Simulation summary

Calculations on intermetallic Ca6AgAu2 (space group Immm, #71) with DFT (r2SCAN) yield a formation energy of -0.47 eV/atom.
With r2SCAN with HSE06 band edges, we obtain for Ce on Zr's site in monoclinic ZrO2 (space group P21/c) (remark: further charges may be stable) a zero phonon line (hole capture at charge -1) of 3.77 eV, a relaxation energy (hole capture at charge -1) of 0.82 eV, a mean phonon energy (hole capture at charge -1) of 78 meV, a lower bound on the Huang Rhys factor (hole capture at charge -1) of 10.4, a classical barrier to nonradiative capture (hole capture at charge -1) of 2.66 eV and an emission peak if radiative (hole capture at charge -1) of 2.95 eV.
With r2SCAN with HSE06 band edges, we obtain for aluminum on the silicon site in Ca4 N4 Si1 (space group P2_1/c, #14) (in the growth environment that most promotes this defect) (remark: further charges may be stable) a formation energy with Fermi level at valence band top (charge +2) of 0.70 eV, a formation energy with Fermi level at valence band top (charge +1) of 1.02 eV, a formation energy with Fermi level at valence band top (charge 0) of 1.19 eV and a formation energy with Fermi level at valence band top (charge -1) of 1.92 eV.
Calculations on the (010) intermetallic LaNiIn4 surface (space group Cmcm, #63) (outermost layer a half layer of In, subsurface In) with DFT (r2SCAN) yield a surface energy of 0.88 J/m2.
With hybrid DFT (HSE06), we obtain for Ni on Ga's site in wurtzite GaN (space group P63mc) a zero phonon line (hole capture at charge -1) of 1.72 eV, a relaxation energy (hole capture at charge -1) of 0.50 eV, a mean phonon energy (hole capture at charge -1) of 71 meV, a lower bound on the Huang Rhys factor (hole capture at charge -1) of 7.0, a classical barrier to nonradiative capture (hole capture at charge -1) of 0.76 eV and an emission peak if radiative (hole capture at charge -1) of 1.23 eV.
With hybrid DFT (HSE06), we obtain for fluorine on the oxygen site complexed with tungsten on the hafnium site in hafnium zirconate (HfZrO4) (space group Pc, #7) (alloy in an ordered configuration) a binding energy (positive if they attract) (F_O(+1) + W_Hf(+2) → F_O–W_Hf(+3)) of -0.41 eV, a binding energy (positive if they attract) (F_O(+1) + W_Hf(+1) → F_O–W_Hf(+2)) of -0.24 eV, a binding energy (positive if they attract) (F_O(+1) + W_Hf(0) → F_O–W_Hf(+1)) of 0.00 eV, a binding energy (positive if they attract) (F_O(+1) + W_Hf(-1) → F_O–W_Hf(0)) of 0.32 eV and a binding energy (positive if they attract) (F_O(+1) + W_Hf(-2) → F_O–W_Hf(-1)) of 0.62 eV.
Calculations on the neutral cadmium vacancy in As4 Cd1 In4 Se1 (space group R3m, #160) (in the cadmium-rich limit) with r2SCAN+rVV10 yield a unrelaxed formation energy of 2.96 eV and a change of net moment of 0.0 μB.
Calculations on nitrogen on the oxygen site complexed with sulfur on the oxygen site in low quartz (silicon(IV) oxide) with hybrid DFT (HSE06) (remark: the host may rearrange around N_O–S_O(+3); N_O–S_O(+3) may not be converged; the host may rearrange around N_O–S_O(+2)) yield a transition level above valence band (+3/+2) of 0.14 eV and a transition level below conduction band (+3/+2) of 7.65 eV.
With r2SCAN with HSE06 band edges, we obtain for Mg on In's site in Ca3In2Si3O12 (space group Ia-3d) (remark: further charges may be stable) a unpaired electrons (charge 0) of 1 and a unpaired electrons (charge -1) of 0.00.
With r2SCAN+rVV10, we obtain for the (100) facet of (pentafluorophenyl)silver(I) (AgC6F5) (space group Cmcm, #63) (outermost layer 2 F, subsurface 2 C, from the bulk band edges) an ionization energy of 6.61 eV.
Calculations on V_N-mediated S_N diffusion in wurtzite aluminium nitride (charge state +2) with CCSD(T) embedded in RPA+ (remark: The guest and the vacancy have formal charges of one sign, so they may repel, and be kept together only by the definition; The program warned of gap_may_close; this method missed its lab check) yield a migration barrier (within the (0 0 1) plane) of 4.85 eV.
Calculations on the nitrogen vacancy in hexagonal boron nitride with DFT (r2SCAN) yield a transition level above valence band (+1/0) of 2.74 eV and a transition level above valence band (0/-1) of 3.75 eV.